[HSE06 on r2SCAN geometries] amorphous In-Ga-Zn-O (In:Ga:Zn = 1:2:1), Zn atom (bonded to 5 O; 3.44 Å from the defect) at an O vacancy holding one H (charge +1; as H on metal; the missing O was bonded to 1 In, 2 Ga and 1 Zn; nearest metals Zn at 1.9 Å, In at 2.0 Å, Ga at 2.4 Å, Ga at 2.9 Å and Ga at 3.2 Å) (remark: such values missed their lab check; a learned potential made the glass; includes a lasting rearrangement of the glass; the sign means little, as η is near 1): electric quadrupole interaction constant C_Q(⁶⁷Zn) = -16.7 MHz
[ωB97M-V/C-PCM//B3LYP-D4] conversion of HF and Si(OH)(NH₂)₂(NHSiH₃) to SiH₃(NH₂) and SiF(OH)(NH₂)₂ in an aqueous medium, undissociated molecules at 1 mol/L in pure water, no explicit solvent (remark: checked against only a few measurements): Gibbs free energy of reaction at 25 °C = -83.0 kJ/mol
[LAK on r2SCAN geometries] InGaZnO₄ quenched into the amorphous state at 3 K ps⁻¹, Zn atom (bonded to 5 O at 2.00 to 2.12 Å), defect-free, quenched sample 1 (remark: such values missed their lab check; a learned potential made the glass; the sign means little, as η is near 1): electric quadrupole interaction constant C_Q(⁶⁷Zn) = -14.3 MHz
[r2SCAN-D4/SMD//B3LYP-D4 with no outer waters] aqueous conversion of [Co(C4H4O6)(H2O)4]⁺ (octahedral, singlet, ligand bound by 1 alcohol O and 1 carboxyl O, protonated at alcohol O and carboxyl O) to [Co(C4H4O6)(H2O)3]⁺ (octahedral, singlet, ligand bound by 1 alcohol OH and 2 carboxyl O, protonated at alcohol O and coordinated alcohol O), balanced by liquid water; ligand, in any protonation state: L-tartrate (remark: not checked against measurements): ΔG°(25 °C) = 14.8 kJ/mol
[PBEsol on r2SCAN geometries] orthorhombic Hf0.5Zr0.5O2 between TiN(111) electrodes with 5.6 more O per nm², interstitial B (1.6 Å into the orthorhombic Hf0.5Zr0.5O2 from the electrode's outer plane that the polarization points towards; nearest its centre are B at 0.0 Å, O at 1.5 Å and Ti at 2.2 Å) in a stack (remark: atoms' shifts narrowly missed their lab check; one small model of the interface; the oxide has a head-to-head domain wall; includes a wider rearrangement of the stack; atoms move off their sites): initial-state O 1s BE with the defect minus that without it, for one atom 1.5 Å from the defect center = 0.28 eV, initial-state Ti 2p BE with the defect minus that without it, for one atom 2.2 Å from the defect center = -0.30 eV, defect-induced initial-state Ti 2p binding-energy shift for one atom 2.3 Å from the defect center (lower-valued of 2 site types at that distance) = -0.35 eV, defect-induced Ti 2p core-level binding energy shift (initial-state approximation, single atom at 2.3 Å from the defect centre, higher-valued of 2 groups there) = -0.20 eV, initial-state Hf 4f BE with the defect minus that without it, for one atom 2.4 Å from the defect center = -0.60 eV, initial-state Hf 4f BE with the defect minus that without it, for one atom 2.5 Å from the defect center = -0.34 eV
[PBE0-D3(BJ)//ωB97X-D3(BJ)] gas-phase reaction e + SiOF → SiO + F⁺ + 2e (remark: not checked against measurements): thermodynamic threshold (T = 0 K) = 21.09 eV
[RPBE on r2SCAN geometries] hexagonal vanadium aluminium carbide [#194], 1/3[21̄1̄0](011̄0) slip, between atomic planes 0.83 Å apart (remark: not checked against measurements): unstable stacking energy, atoms relaxed laterally as well as along the fault normal = 2630 mJ/m²
[PBE0-D3(BJ)] gaseous Ti(iPr)Cl3: d_Ti-C (central atom-ligand bond) = 2.029 Å, d_Ti-Cl (central atom-ligand bond) = 2.188 Å, intrinsic atomic orbital (IAO) charge of the central Ti atom = 1.23 e, net Bader charge on the Ti center = 1.98 e
[optB88-vdW//rev-vdW-DF2] CH₃Br bound to the (001) face of β-Mo₂N terminated by both molybdenum and nitrogen (remark: the same calculation in rev-vdW-DF2 missed its lab check): energy of adsorption (negative = exothermic) = -0.90 eV, ΔEf (vs. CH₄(g), HBr(g), H₂(g)) = -0.17 eV
[PBEsol on r2SCAN geometries] amorphous SiO2 between Mo(110) electrodes with 1.8 more O per nm², mean line of the regular O atoms 3 to 5.5 Å from the metal in the amorphous SiO2 in a stack (remark: one small model of the interface; the stack has a lower, rebuilt form): standard deviation of per-atom O 1s shifts in the initial-state approximation = 0.21 eV
[r2SCAN+rVV10] β-Si₃N₄(0001) terminated with 6.0 NH₂ and 6.0 NH groups per nm², reaction N-SiH2Cl* + NH3 → N-SiH2(NH2)* + HCl (co-reactant's ligand exchange; following N-H* + SiH2Cl2 → N-SiH2Cl* + HCl; the grafted Si is bonded to one NH of the surface), 1.50 nm² cell: Si-N bond length of the newly formed bond in the product = 1.73 Å
[r2SCAN ΔSCF on r2SCAN+rVV10 geometries] pristine (0001) facet of α-phase Al₂O₃, surface O atom (bonded to 2 Al, and to W of the adsorbate; 0.6 Å above the adsorbate-free surface's top heavy atom) beside intact adsorbed WF6, coverage 0.73 per nm² (remark: its lab check passed, but had no case like this; partly dissociated, with a bond stretched by over 18%; at best metastable, as a reacted form is lower; a bond of the surface opens): initial-state contribution to the O 1s core-level shift relative to the substrate peak = 2.31 eV
[B2GP-PLYP-D3(BJ)//ωB97X-D3(BJ)] gaseous CrCl4, name: chromium tetrachloride (remark: not checked against measurements): VEA = 2.96 eV, electron affinity E(optimized neutral) − E(optimized anion) = 3.69 eV
[rev-vdW-DF2] decomposition of SiClF* into SiCl* and F* over Ni/Si-terminated NiSi(010) (lattice constants ordered b < a < c): breaking F-Si bond distance at the TS = 1.72 Å, magnitude of the imaginary frequency at the transition state in the rigid-slab approximation = 57 cm-1, Bader charge on the adsorbate in the transition state (net) = -0.16 e, ZPE difference between transition state and initial state = -0.02 eV
[RPBE] Sn_2 on Ru(0001)-(2×2)-O (0.25 ML, hcp sites), lowest form found, unreacted with the surface (remark: the same calculation in r2SCAN+rVV10 missed its lab check): cluster binding energy per atom vs. separated adatoms on the surface (positive = bound) = -0.10 eV, detachment energy of one atom to an isolated adatom = -0.21 eV, average binding energy per atom of the supported cluster, free-atom reference (positive = bound) = 3.36 eV
[transition-state theory on HSE06-D3(BJ)//r2SCAN+rVV10 with a ωB97M-V cluster correction] (101) face of α-cristobalite (SiO₂) bearing 4.9 single silanols (≡Si–OH) per square nanometre, reaction O-H* + TiF4 → O-TiF3* + HF (first ligand exchange), 1.63 nm² cell (remark: r2SCAN+rVV10 missed its lab check on barriers; the products lie above the transition state): log10 of the gas-surface reaction rate per available site (s⁻¹) at a reactant partial pressure of 1 Torr and 200 °C = 2.3, log10 of the gas-surface reaction rate per available site (s⁻¹) at a reactant partial pressure of 1 Torr and 300 °C = 1.9, log10 of the gas-surface reaction rate per available site (s⁻¹) at a reactant partial pressure of 1 Torr and 400 °C = 1.6, base-10 logarithm of the forward reaction rate constant (s⁻¹) from the adsorbed complex at 100 °C = 0.8, base-10 logarithm of the forward reaction rate constant (s⁻¹) from the adsorbed complex at 200 °C = 3.1, base-10 logarithm of the forward reaction rate constant (s⁻¹) from the adsorbed complex at 300 °C = 4.6
[transition-state theory on RPBE//r2SCAN+rVV10] otherwise H-covered Si(001)-2×1 with rebonded SB steps, reaction Ge2H6(g) → GeH3* + GeH3* (dissociative adsorption) at two neighbouring rebonded atoms at a step's foot (bare Si and bare Si), 4.73 nm² cell (remark: r2SCAN+rVV10 missed its lab check on barriers): log10 of the rate in s⁻¹ per unoccupied site for gas-phase reactant at 1 Torr crossing the barrier at 400 °C = -3.3, log10 of the rate in s⁻¹ per unoccupied site for gas-phase reactant at 1 Torr crossing the barrier at 600 °C = -2.1, log10 of the rate in s⁻¹ per unoccupied site for gas-phase reactant at 1 Torr crossing the barrier at 800 °C = -1.3, log10 of the rate in s⁻¹ per unoccupied site for gas-phase reactant at 1 Torr crossing the barrier at 1000 °C = -0.8
[optB88-vdW//rev-vdW-DF2] reaction AlH2(Cp)* → AlH(Cp)* + H* on Al/Ni-terminated NiAl(110) (remark: the same calculation in rev-vdW-DF2 missed its lab check; no saddle, as the path falls straight to the products): maximum energy along the proposed reaction path, relative to the adsorbed reactant = 0.02 eV, barrier along the proposed path, relative to the gas-phase reactant = -1.92 eV
[scalar-relativistic r2SCAN] C + Ta system (two neutral atoms in free space), lowest electronic state found: ΔE from the lowest to the next-lowest electronic configuration found at R = 0.2 Å = 0.06 eV, ΔE from the lowest to the next-lowest electronic configuration found at R = 0.25 Å = 0.68 eV, ΔE from the lowest to the next-lowest electronic configuration found at R = 0.45 Å = 0.97 eV, ΔE from the lowest to the next-lowest electronic configuration found at R = 0.5 Å = 0.29 eV, ΔE from the lowest to the next-lowest electronic configuration found at R = 0.6 Å = 0.56 eV, ΔE from the lowest to the next-lowest electronic configuration found at R = 0.9 Å = 0.32 eV
[PBE0-D3(BJ) on r2SCAN+rVV10 geometries] fluorinated silicate glass (SiOF) containing 7 at.% F (Si₃₆F₈O₆₈ cell), one HF molecule, at one cell's lowest site, centred 2.51 Å from the nearest atom of the undisturbed glass, closest contact H to F 1.76 Å (remark: not checked against measurements; the glass is a bond-switching model): solution energy E_sol (gas-phase reference, negative = bound) = -0.33 eV
[transition-state theory on r2SCAN+rVV10] hydrogenated amorphous silicon carbonitride (a-SiCN:H, 21 at.% H, Si₄₆N₃₂C₂₆H₂₈ cell), reaction Si-N + H2O → Si-OH + H-N of one molecule with one Si-N bond, at one 1.84 Å bond picked for a low transition state, with the attacked Si bonded to 1 N and 3 C, and the leaving N to 3 Si at angles of 84° and 132° to the bond (remark: not checked against measurements; the glass is a bond-switching model; no tunnelling or back reaction): log10(A/s⁻¹) at 25 °C (ZPE term included in A) = 12.7, log10(A/s⁻¹) at 400 °C (ZPE term included in A) = 12.0, log10(A/s⁻¹) at 900 °C (ZPE term included in A) = 11.7
[r2SCAN+rVV10 with spin–orbit coupling] Mo adatom defect in free-standing monolayer h-BN (remark: the conduction band edge is a weakly bound state; such values missed their lab check): E_CBM - E(1+/0) = 4.23 eV
[ωB97M-V//ωB97X-D3(BJ)] gas-phase reaction H2O + cyclo[CH2SiH2CH2SiH2] → CH3SiH2CH2SiH2OH, second reactant: a molecular model of a carbosilane ring of two Si; surface modeled: a low-k organosilicate (remark: not checked against measurements): enthalpy of activation at 298 K (singlet pathway, from separated reactants) = 125.8 kJ/mol
[DD-r2SCAN] zinc-blende SiGe, iron at an interstitial site, an ordered alloy, net spin 3 μB at charge +1 and 2 μB at charge 0 (remark: such values missed their lab check): relaxation energy in charge state +1, from the equilibrium geometry of charge state 0 = 0.11 eV, Huang-Rhys parameter for charge state +1, from the relaxed geometry of charge state 0 = 5.8, effective harmonic phonon energy of the q = +1 potential energy curve in the +1/0 configuration coordinate diagram = 20 meV, relaxation energy in charge state 0, from the equilibrium geometry of charge state +1 = 0.12 eV, Huang-Rhys parameter for charge state 0, from the relaxed geometry of charge state +1 = 5.7, effective harmonic phonon energy of the q = 0 potential energy curve in the +1/0 configuration coordinate diagram = 20 meV